{"formula": "sodium silver chromium chloride (NaAg2CrCl6)", "sg": "P21/c", "xc": "r2SCAN+U", "mean atomic volume [Å3/atom]": 21.9}
{"formula": "YFe(AsO4)2", "sg": "I-4m2", "xc": "r2SCAN+U", "mean atomic volume [Å3/atom]": 12.0}
{"formula": "Sm-Pd-Ga compound SmPdGa", "sg": "Pnma", "xc": "r2SCAN", "mean atomic volume [Å3/atom]": 20.3}
{"formula": "cesium lithium lanthanum chloride (CsLiLaCl5)", "sg": "C2/c", "xc": "r2SCAN+rVV10", "mean atomic volume [Å3/atom]": 33.3}
{"formula": "Ti2CSe", "sg": "P63/mmc", "xc": "r2SCAN", "mean atomic volume [Å3/atom]": 13.4}
{"formula": "Fe-Rh compound Fe3Rh", "sg": "P4/mmm", "xc": "r2SCAN", "mean atomic volume [Å3/atom]": 12.6}
{"formula": "Sc-Mg-Zr compound Sc4Mg5Zr4", "sg": "I4/m", "xc": "r2SCAN", "mean atomic volume [Å3/atom]": 23.5}
{"formula": "lead ytterbium copper selenide (PbYbCuSe3)", "sg": "Cmcm", "xc": "r2SCAN", "mean atomic volume [Å3/atom]": 24.1}